Simulation summary

Q: What does r²SCAN give for an O vacancy with added H near the interface of Al2O3 on In-terminated InP(001) (0.1 Å into the amorphous Al2O3 from interface 1, the upper cation-terminated (001) face of InP against Al2O3) (remark: one site in one model; includes a wider rearrangement of the stack; a lower structure may be missing; the passivant doesn't stay bonded at the defect; a nearby site is lower; a lower state of another sort isn't counted; not checked against measurements)?
A: The Eb (>0 bound) vs. interstitial H at 4.4 Å in a-Al₂O₃, EF = E_VBM(InP) is 0.55 eV.